formula & space group & system & method & remark & lowest optical phonon at the zone centre (negative if imaginary) [cm⁻¹] \\
\hline
ordered W$_{0.5}$Mo$_{0.5}$Se$_2$ & - & ultrathin sheet, +1.5% in-plane uniaxial strain perpendicular to the shortest lattice vector & Stillinger-Weber (force field) & - & 120.7 \\
SnSi4C5 & R3m & - & LDA & - & 100.6 \\
InTlHg$_4$Sr$_2$ & R$\bar{3}$m & - & MACE-MPA-0 (machine-learned potential) & - & 29.29 \\
anatase (titania) & - & biaxially strained by -1% in the (001) plane & PET-OMat-S (machine-learned potential) & - & 121.2 \\
ordered In$_{0.5}$Ga$_{0.5}$S & P6$_3$mc & using the InGaSe$_2$ cell parameters & PBE+D3(BJ) & - & 14.73 \\
GePbCSn & R3m & - & PET-OMAD-S (machine-learned potential) & - & 32.84 \\
BeCdNCl & P3m1 & - & WC & doubtful & -145.0 \\
Ga$_6$ZnSiN$_8$ & Pm & - & MACE-MPA-0+D3(BJ) (machine-learned potential) & - & 100.0 \\
CdCl2 & R-3m & +1.5% biaxial strain in the (0001) plane, other dimensions held & PET-OMat-S+D3(BJ) (machine-learned potential) & - & 121.7 \\
ordered In$_{0.75}$Ga$_{0.25}$P & Amm2 & - & PBEsol & - & 51.43 \\
ordered Mg$_{0.5}$Hg$_{0.5}$Se & P3m1 & [1$\bar{1}$00] axis strained uniaxially by -1.5% & PBEsol & - & 30.65 \\
MgB2TiO6 & R-3 & - & PBE & - & 234.2 \\
PbTiO2Te & P4/mmm & - & PBE & - & -449.9 \\
FeSe & - & sheet, +0.8% biaxial strain in its plane & PBEsol & doubtful & 149.1 \\
ordered PbSe$_{0.5}$Te$_{0.5}$ & R$\bar{3}$m & biaxially strained by -1% in the (0001) plane & PET-OMat-S (machine-learned potential) & - & 18.62 \\
GaYSrO$_4$ & I4mm & - & MACE-MPA-0+D3(BJ) (machine-learned potential) & - & -71.40 \\